Computed values

[r2SCAN+rVV10] short-circuited Ru(0001)/Hf0.5Zr0.5O2(001)/Ru(0001) capacitor with a polar Pca2_1 film, 8 cation planes thick, ordered alloy, hcp Ru strained to fit the film, abrupt single-domain model, polarization counted from cubic fluorite (remark: not checked against measurements; the electrode is strained by up to 5.9%): out-of-plane electric field E_film (negative if opposed to the polarization P) = 2.7 MV/cm
[HSE06 ΔSCF on r2SCAN+rVV10 geometries] a-InGaZnO4 (6.9 OH/nm²), surface Zn atom (bonded to 4 O; 2.6 Å below the adsorbate-free surface's top heavy atom) beside the adsorbed product of the step O-Si(OEt)3* + H2O → O-Si(OH)(OEt)2* + EtOH (earlier: Si(OEt)4 binds at O-H and loses OEt as EtOH), coverage 0.86 per nm² (remark: its lab check passed, but had no case like this; one small patch, and a learned potential made the glass; the surface is metastable, as it has a lower form; its calibration, in a metal, may not carry over; the product may have lower forms): Zn 2p3/2 core-level binding energy (CLBE, from the surface's pre-adsorption vacuum level, aligned to one measured peak) = 1026.07 eV
[rev-vdW-DF2] the reaction NbCl5* → NbCl4* + Cl* on Si-terminated NbSi2(10-12) precovered with 5.2 I per nm², 1.53 nm² cell (remark: this method missed its lab check on clean surfaces' barriers; only an estimate, as no saddle converged): intrinsic activation energy of the surface step, from the adsorbed reactant = 0.25 eV
[r2SCAN meta-GGA] NbC (Fm-3m), Au migration by the vacancy mechanism, on Nb's site, paired with a vacancy of Nb, rich limits set by the pure elements or spontaneous vacancies, ignoring other compounds (remark: this method missed its lab check; an upper bound; diffusion in real samples may be far faster): Nb-rich activation energy for diffusion via equilibrium vacancies = 5.39 eV, C-rich activation energy for diffusion via equilibrium vacancies = 5.33 eV
[r2SCAN on HSE06 geometries] alpha-Al2O3 (R-3c), La on Al's site next to interstitial Cu, charge +3, spin 1, about C1 symmetry, nucleus: O with 1 Cu at 1.92 Å and 4 Al at 1.93 to 2.14 Å, 1.92 Å from the atom with the most spin (remark: the sign means little, as η is near 1): e²qQ/h for ¹⁷O = -3.30 MHz
[r2SCAN+rVV10] pristine W(110) slab, band of the rock of CH3 bonded to N (the 2nd highest in wavenumber of 3 such; one mode per cell) at the reacting site after the step SiMe3(NMe2) → SiMe3* + NMe2*, 1.1 nm² cell (remark: such values missed their lab check in r2SCAN+rVV10; the product may have lower forms): vibrational frequency in the harmonic approximation = 1125 cm-1, vibrational wavenumber in the harmonic approximation with hydrogen exchanged for deuterium = 914 cm-1
[r2SCAN + T-matrix and Boltzmann transport] zinc blende Ge0.5Si0.5, Rh at the Si position, ordered model, neutral, 1 unpaired electron, 1e20 defects/cm³ (remark: this method missed its lab check; leaves out scattering by the defect's spin or reorientation; rough, as its electronic state depends on the k-points; the real, disordered material conducts heat much less well): loss of lattice thermal conductivity (LTC) at 300 K = 78 %, increase in inverse thermal conductivity at 300 K = 28 m K/kW
[TASK on r2SCAN+rVV10 geometries] 2H-WSe2 (P63/mmc) with Cl on 2.08% of the Se sites (6.7×10²⁰ cm⁻³), bulk layered crystal, periodic array of neutral dopants, at the undoped r2SCAN+rVV10 lattice, no spin-orbit coupling (remark: not checked against measurements): Cl contribution to the conduction band minimum = 1.3 %, CBM exchange splitting ΔE_ex (minority − majority) = 0.013 eV